NbTaO5 [P2_1/m], (010)-oriented surface, 9.6 Å film by DFT (PBEsol) => E_surf 0.81 J m⁻²
AlRu [P4/mmm], gold substitutional on ruthenium, under +3% of biaxial strain in the (001) plane, 1 in 16 by DFT (PBEsol) => unit cell dimension a 3.065 Å, lattice parameter c 2.917 Å, mean dopant–neighbour distance over the 14 closest atoms 2.823 Å, relative change in volume per atom 0.671 %
Si7C, ultrathin sheet by DFT (PBEsol) => EA 4.72 eV
hexagonal ZnSe, (11-20)-oriented surface, 8.0 Å film by r2SCAN meta-GGA => E_surf 0.37 J m⁻²; vs measured: ZnSe (F-43m): surface energy = 0.6 J/m² ((110) face, fracture energy, fracture experiments)